Calculated properties

## Ni2Fe3V(PO4)6 (R3)
r2SCAN+U results
average partial charge on nickel by Bader partitioning: 1.47 e
average partial charge on iron by Bader partitioning: 2.07 e
average partial charge on vanadium by Bader partitioning: 2.45 e
average partial charge on phosphorus by Bader partitioning: 3.90 e
average partial charge on oxygen by Bader partitioning: -1.46 e

## orthorhombic K2NpO5Tl (Immm)
r2SCAN shifted to the HSE06 gap results
photon energy hν at the 1 per micron onset of direct absorption: 3.17 eV
calculated absorption onset energy minus bandgap: 0.42 eV
photon energy hν at the 10 per micron onset of direct absorption: 3.95 eV
α_direct at λ = 589 nm: 0.00 per μm
ideal solar cell efficiency for a 0.5 μm thick absorber with direct absorption only: 2.7 %

## monoclinic Ag3Se2 (C2/m)
r²SCAN results
absorptive part ε2 of the interband dielectric function averaged from 800 to 2500 nm: 17

## alunite (Al3H6KO14S2)
r²SCAN results
average electron effective mass: 0.51 mₑ